Simulation summary

| Compound | Space group | Functional | Reflectance (450 nm) [%] | Reflectance (550 nm) [%] | Reflectance (633 nm) [%] | Reflectance (650 nm) [%] |
|---|---|---|---|---|---|---|
| Ru2EuAs2 | I4/mmm | r2SCAN | 47 | 45 | 45 | 45 |